Simulation summary

Crystal & Symmetry & Case & Theory & Remark & Result \\
\hline
sudburyite (palladium antimonide) & - & (10-10) facet, 7.0 Å film & GGA-PBE & - & work function 4.6 eV \\
NiPdGe2 & Pmc21 & (010) facet, 6.0 Å film & MACE-MPA-0 (machine-learned potential) & - & surface energy γ 1.3 J m⁻² \\
TaZrC2 & P4/mmm & - & DFT-LDA & - & near-Fermi-level density of states (DOS, window half-width ≈ 0.4 eV) 0.266 states/eV per atom \\
hexagonal NiSe & P63/mmc & (10-10) surface, 6.3 Å film & PW91 & - & work function 5.0 eV \\
AlIn2AsSb2 & P3m1 & (11-20) facet, 4.4 Å film & GGA-PBE & - & conduction band minimum below the vacuum level 3.5 eV \\
AlPS4 & I-4 & (100) surface, 5.5 Å film & r²SCAN & - & ionisation energy 6.4 eV \\
RuPtPd4Bi6 & R-3 & - & LAK & doubtful: it includes the strain energy of another functional's geometry & mixing energy relative to PtPd2Bi3 and RuPd2Bi3 in the R-3c structure 0.738 meV/atom \\
ordered Sn0.5Ge0.5AlO3 & R3 & - & PBE0@PBE & - & theoretical bandgap energy 3.2 eV \\
Hf2NbS2Te4 & P3m1 & point defect Se_S (next to 3 Hf), 1 in 8 & PBE+D3(BJ) & - & near-Fermi-level density of states (DOS, window half-width ≈ 0.4 eV) 0.458 states/eV per atom \\
Si6SnGe5 & P31m & - & GFN1-xTB (tight binding) & - & cell volume per atom 24 A^3/atom \\
HfTi2N3 & P-3m1 & (10-10) surface, 10.7 Å film & GGA-PBE & - & mean nearest-neighbour distance 2.061 angstrom; extent of the slab's atomic coordinates along the surface normal 9.477 angstrom; minimum interatomic distance 1.964 angstrom \\
ordered Zr0.2Ti0.8N & Immm & (001) facet, 22.7 Å film & SevenNet-l3i5 (machine-learned potential) & - & surface energy γ 2.5 J m⁻² \\
Si3C2Ge & Pmm2 & In substituting for Si (site 2 of 4), 1 in 12 & AM05 & - & near-Fermi-level density of states (DOS, window half-width ≈ 0.4 eV) 0.115 states/eV per atom \\
ordered Ga0.8Al0.2As & R3m & (11-20) facet, 6.1 Å film & GGA-PBE & - & conduction band minimum below the vacuum level 4.7 eV \\
zirconium molybdate (ZrMo2O8) & - & sheet & LAK & - & ionisation energy 9.2 eV \\
ordered CoSi0.25Ge0.75 & Im-3m & - & PET-OMat-S (machine-learned potential) & - & ΔEf -0.1 eV per atom \\